Formula  Space group  System  Functional  Remark  Result
SiH2CH3 adsorbed on Si-terminated IrSi(011) (axes b < a < c) precovered with 8.9 CH3 per nm²  -  supercell area of 1.57 nm²  rev-vdW-DF2  the layer has a lower arrangement that the search missed  sum of net atomic Bader charges over the adsorbate 0.53 e; ΔΦ$_{ads}$ -0.12 eV; ω$_{max}$ of the adsorbate (harmonic) 3078 cm^-1
Mn solute at the Ir Σ5(310)[001] STGB (fcc)  -  occupying Ir lattice sites, 4.28 solutes per nm²  r²SCAN  the solute changed the boundary's structure  shortest Mn–Ir interatomic distance 2.71 Å; Bader charge on the manganese solute 1.08 e; additional expansion perpendicular to the boundary plane vs. the clean boundary 0.00 Å; m_Mn, magnetic moment of the Mn solute 4.00 μ_B
alpha-Al$_2$O$_3$  R-3c  Pd incorporated on the Al sublattice, charge -1, spin 1, about C3 symmetry, nucleus: Al with 6 O at 1.81 to 1.99 Å, 3.56 Å from the atom with the most spin, mean of 3 alike  HSE  the isotropic part lacks core polarization  ²⁷Al isotropic hyperfine coupling constant 1.13 MHz; b(²⁷Al) = (A$_∥$ − A$_{iso}$)/2 0.49 MHz
reaction HfHCp(NH)Cl* → HfHCpCl* + NH* on Hf/N-terminated HfN(100)  -  -  harmonic transition-state theory on r²SCAN+rVV10//rev-vdW-DF2  the same calculation in rev-vdW-DF2 missed its lab check on barriers  200 °C forward rate constant, log10(k/s⁻¹) -5.4; 300 °C forward rate constant, log10(k/s⁻¹) -2.2; 400 °C forward rate constant, log10(k/s⁻¹) 0.0; log₁₀(k_−1/s⁻¹), reverse step, per site with θ = 1 for each reacting adsorbate, T = 300 °C 9.4
reaction Si(CH$_3$)(NH$_2$)$_2$-NHSiH$_3$ + HF + HCl (aq, Si-N cleavage, SiCN cluster model)  -  associative reaction path, 1 M etchant as a preformed complex, 3 added explicit waters  LC-ωPBE-D3(BJ)/SMD//B3LYP-D4  this method missed its lab check; in ωB97M-V/SMD it lies below a neighboring minimum, so is no barrier from that side  Gibbs free energy change from the isolated reactants to the second transition state (involving 2 H transfers) at 25 °C -53.2 kJ mol⁻¹; Gibbs free energy change at 25 °C from the isolated reactants to the third transition state (transfer of hydrogen) -54.1 kJ mol⁻¹
H_i near the HfO$_2$/SiO$_2$/Si$_{0.75}$Ge$_{0.25}$(001) interface (Si$_{0.75}$Ge$_{0.25}$ strained to Si)  -  a-SiO$_2$, 1.4 Å from interface 1 = upper Si$_{0.75}$Ge$_{0.25}$(001) surface in contact with SiO$_2$, 2-fold Si-bonded in the +1 state, 1-fold in the -1 state  TASK  one site in one model; its rebonding leaves an atom further out short of a bond; the same calculation in HSE06 missed its lab check  Fermi level position above the Si$_{0.75}$Ge$_{0.25}$ VBM where the stable charge state changes between 0 and -1 0.56 eV
diffusion of niobium in bulk ruthenium  -  -  GGA-PBEsol  the same calculation in r2SCAN missed its lab check  activation enthalpy of diffusion, including any defect formation enthalpy 5.34 eV
otherwise hydrogen-covered (110) surface of silicon  -  reaction Ga(CH3)2* + H* → GaCH3* + CH4(g) (elimination from an adsorbed fragment; the group's CH3 leaves with the other site's H) at two bonded surface atoms (Ge-Ga(CH3)2 and Ge-H), cell area 1.25 nm²  RPBE//r²SCAN+rVV10  not checked against measurements  activation energy E$_a$ 1.75 eV; reverse energy barrier from the product state before desorption 1.43 eV
short-circuited Pt/o-Hf$_{0.5}$Zr$_{0.5}$O$_2$/Pt heterostructure (polar Pca2_1 phase, all layers (111)-oriented)  -  6 cation planes thick, ordered alloy, fcc Pt strained to fit the film, abrupt single-domain model, polarization counted from cubic fluorite, with Nb in place of all the outermost cations and 1/2 O added for each outermost cation at its top interface, polarized away from the top interface  PBEsol with a finer k-mesh on r²SCAN+rVV10 geometries  the same calculation in HSE06 missed its lab check; an electrode reconstructed  Schottky barrier for electrons Φ$_{Bn}$ (P away from the contact) 1.74 eV; Φ$_n$ (P pointing toward the interface) 2.13 eV; hole Schottky barrier height with polarization pointing away from the interface 2.25 eV; φ$_{Bp}$ at the interface where P points from the film into the electrode 1.86 eV
CoAl  Pm-3m  P migration by the interstitial mechanism, under 1 bar each of PH3 and H2, as if the solution stayed dilute and no compound formed  RPBE + harmonic transition-state theory on rescaled r²SCAN geometries and vibrations  not checked against measurements; run without spin, though r2SCAN would give the crystal moments; the small cell strains the interstitial, raising its energy; the small cell strains the saddle, raising its energy  base-10 logarithm of the permeability in atoms per meter per second at 100 °C -51.8; base-10 logarithm of the permeability in atoms per meter per second at 400 °C -18.5; base-10 logarithm of the permeability in atoms per meter per second at 800 °C -3.0
reaction Rh(MeCp)(chd)* → Rh(cyclo[CH2CHCHCHCHCH])(MeCp)* + H* on Rh(111) precovered with 7.6 CO per nm²  -  1.57 nm² cell, chd: 1,3-cyclohexadiene  r²SCAN+rVV10//rev-vdW-DF2  the same calculation in rev-vdW-DF2 missed its lab check on clean surfaces' barriers; the barrier may be too high, as the path starts above the reactants' lowest state; the slab's lower magnetic state isn't used  forward activation barrier from the adsorbed reactant 0.99 eV; TS energy shift, covered minus clean surface, gas-referenced -0.67 eV
reaction HF + Mo(O)$_2$(OH)(NHMo(O)$_2$(OH)) → Mo(O)$_2$(OH)(NH$_2$) + Mo(O)$_2$F(OH) in aqueous solution  -  in pure water, 1 M undissociated molecules, continuum solvation only  PBE0-D3(BJ)/SMD//B3LYP-D4  checked against only a few measurements; the continuum hydrates HF too weakly  Gibbs free energy change for the reaction at 25 °C -74.3 kJ mol⁻¹